Computed values

Ti at the Σ3 (112)[1-10] symmetric tilt grain boundary in fcc Ir (substituting for Ir, 1.38 solute atoms per nm²) was studied in LAK + Landauer transport (remark: the same calculation in r2SCAN missed its lab check on pure metals' clean boundaries; the solute hardly binds there; the solute's site lies off the boundary plane; may not be converged), where its excess specific resistance relative to the clean boundary equals 0.086 fΩ m², its ASR (area-specific resistance) equals 0.689 fΩ m², its R̄ equals 57.5 % and its areal Landauer conductance equals 0.8342 ×10¹⁵ S/m².
Within PBEsol + Landauer transport, B at the Σ3 (112) coherent twin (symmetric tilt about [1-10]) in bcc W (interstitially segregated, 1.36 solute atoms per square nanometre) (remark: the same calculation in r2SCAN missed its lab check on pure metals' clean boundaries; may not be converged) is found to have an excess specific resistance relative to the clean boundary of -0.003 fΩ m², an ASR (area-specific resistance) of 0.960 fΩ m², a R̄ of 47.0 % and an areal Landauer conductance of 0.4889 ×10¹⁵ S/m².
Zn solute at the Σ9 (114)[1-10] STGB in fcc Rh (Rh-site substitution, solute areal density 0.82 nm⁻²) was studied in LAK + Landauer transport (remark: the same calculation in r2SCAN missed its lab check on pure metals' clean boundaries; may not be converged), where its excess specific resistance relative to the clean boundary equals 0.045 fΩ m², its ASR (area-specific resistance) equals 0.444 fΩ m², its R̄ equals 51.5 % and its areal Landauer conductance equals 1.160 ×10¹⁵ S/m².